RhCo (R-3m) / vdW-DF2 (remark: doubtful: it includes the strain energy of another functional's geometry) / formation energy: 0.13 eV per atom
ZrSSe (C2/m) / r²SCAN+D3(BJ) / formation energy: -1.73 eV per atom
HfGe (Fm-3m) / optB86b-vdW / formation energy: -0.62 eV per atom
Nb3AsP2 (Cm), Cm atomic arrangement with 25% mixed pairs / PBE / formation energy: -0.90 eV per atom
cubic Ba2BiTaO6 / PBEsol / formation energy: -2.59 eV per atom
WMo2ReSe8 (P-6m2) / PBE+D3(BJ) / formation energy: -0.50 eV per atom
Co2NiSi6 (Cmmm) / MACE-MPA-0 (machine-learned potential) / formation energy: -0.47 eV per atom
Zr4ZnGeC2 (P-6m2) / SevenNet-0 (machine-learned potential) / formation energy: -0.71 eV per atom
GeSb2SeTe3 (Imm2) / PET-OMat-S (machine-learned potential) / formation energy: -0.05 eV per atom
ZrSiO4 (P-3m1) / PBE / formation energy: -2.85 eV per atom; vs lab value: ZrSiO4 (zircon, I41/amd): formation enthalpy = -2033.4 kJ/mol, or -3.5125 eV/atom (298 K)
Pu2C3-type La2C3 / PBE (remark: doubtful: it includes the strain energy of another functional's geometry) / formation energy: -0.24 eV per atom
LaYCo2Ge4 (Immm) / PBE / formation energy: -0.67 eV per atom
NiAl5 (P4/mmm) / MACE-MPA-0 (machine-learned potential) / formation energy: -0.21 eV per atom
Li2MgNb2O7 (I4/mmm) / PBE / formation energy: -2.41 eV per atom
Rb2BrI (P4/mmm) / PET-MAD-S 1.6 (machine-learned potential) / formation energy: -1.95 eV per atom
PbMnS3 (P6_3mc) / MACE-MPA-0 (machine-learned potential) / formation energy: -0.43 eV per atom
BaLaInO4 (I4mm) / SevenNet-0 (machine-learned potential) / formation energy: -2.51 eV per atom
Ge2Ga2S5 (P-3m1) / LDA / formation energy: -0.52 eV per atom
ordered Ge1.5Sn1.5N4 (R3) / vdW-DF2 (remark: doubtful: it includes the strain energy of another functional's geometry) / formation energy: 0.36 eV per atom
Cs3YBr6 (Fm-3m) / PET-OMAD-S (machine-learned potential) / formation energy: -1.95 eV per atom
ScTaO4 (C2/m) / MACE-MPA-0 (machine-learned potential) / formation energy: -3.36 eV per atom
VTaNbC3 (P3m1) / r²SCAN / formation energy: -0.64 eV per atom
Lu2InGaSe6 (P-3m1) / PBEsol (remark: doubtful: it includes the strain energy of another functional's geometry) / formation energy: -0.84 eV per atom
La2YLuO6 (Pm) / MACE-MPA-0 (machine-learned potential) / formation energy: -3.62 eV per atom